A F atom occupying an O lattice site complexed with a Lu atom occupying a Hf lattice site (FO–LuHf) in monoclinic HfO2 (lowest formation energy configuration for each q) was studied in r2SCAN meta-GGA (remark: not checked against measurements), where its Ω_rel for q = -1 with E_F at the valence-band maximum equals 7.7 Å^3 and its Ω_rel for q = -1 with E_F at the conduction-band minimum equals 6.9 Å^3.

A lattice vacancy complexed with an interstitial F atom (Vac_Ge–F_i) in Ge-I (lowest formation energy configuration for each q) was studied in HSE06 hybrid DFT, where its V_rel (q = 0) equals -3.9 Å^3, its (dE_f/dε_∥)_min over orientations, (001) biaxial strain, tension positive, q = 0 equals -18 meV/%, its maximum dE_f/dε over defect orientations for biaxial tensile strain in the (001) plane, charge state 0 equals 105 meV/%, its minimum ∂E_form/∂ε over orientations, uniaxial tension along [110] with lateral relaxation, charge state 0 equals -37 meV/% and its highest slope of formation energy vs. tensile strain among defect orientations, uniaxial stress along [110], charge 0 equals 139 meV/%.

An interstitial Pt atom (Pt_i) in monoclinic ZrO2 [P2_1/c] (in the most stable geometry along its diffusion pathway) was studied in DFT (PBEsol) (remark: a rival form or path lies close; not checked against measurements), where its Ω_rel for q = +2 with E_F at the valence-band maximum equals 12.4 Å^3 and its Ω_rel for q = +2 with E_F at the conduction-band minimum equals 14.3 Å^3.

Within DD-r2SCAN, a N atom occupying an O lattice site complexed with a Zr atom occupying a Ga lattice site (NO–ZrGa) in β-Ga2O3 (lowest formation energy configuration for each q) (remark: the pair may not be bound; not checked against measurements) is found to have an Ω_rel for q = +2 with E_F at the valence-band maximum of 11.1 Å^3, an Ω_rel for q = +2 with E_F at the conduction-band minimum of 25.5 Å^3, a dΔE_f/dε for (001) in-plane biaxial strain (positive in tension), q = +2, ε_F = 0 at the VBM of -359 meV/% and a dE_f/dε (uniaxial stress ∥ [100], tensile ε > 0, q = +2, E_F = E_VBM) of -140 meV/%.

Within DD-r2SCAN, an As atom occupying a Se lattice site (AsSe) in sphalerite ZnSe (lowest formation energy configuration for each q) (remark: the spin is unsure; not checked against measurements) is found to have an Ω_rel for q = +1 with E_F at the valence-band maximum of 18.3 Å^3, an Ω_rel for q = +1 with E_F at the conduction-band minimum of 29.5 Å^3, a (dE_f/dε_∥)_min over orientations, (001) biaxial strain, tension positive, q = +1, E_F = E_VBM of -104 meV/%, a max. slope of formation energy vs. (001) biaxial tensile strain across orientational variants of the defect, q = +1, E_F = VBM of 19 meV/%, a rate of change of the formation energy with uniaxial-stress tensile strain along [110], q = +1, Fermi energy at the valence band edge, lowest value over orientations of -54 meV/% and a max ∂E_form/∂ε for [110] uniaxial stress, tension positive, maximum taken over orientations, charge state q = +1, ε_F = VBM of 44 meV/%.

Within r2SCAN meta-GGA, Mg on Al's site next to N on O's site in α-Al2O3 [R-3c] (in its lowest form at each charge) (remark: not checked against measurements) is found to have an Ω_rel for q = +1 with E_F at the valence-band maximum of 8.5 Å^3 and an Ω_rel for q = +1 with E_F at the conduction-band minimum of 16.5 Å^3.

Within HSE06 hybrid DFT, a Sc atom occupying a Mg lattice site complexed with a Ti atom occupying a Mg lattice site (ScMg–TiMg) in MgO [Fm-3m] (lowest formation energy configuration for each q) (remark: not checked against measurements) is found to have a V_rel (q = 0) of 8.3 Å^3.

An interstitial He atom (He_i) in Ta [Im-3m] (in the most stable geometry along its diffusion pathway) was studied in RPBE (remark: the same calculation in PBEsol missed its lab check), where its relaxation volume ΔV_rel equals 6.5 Å^3.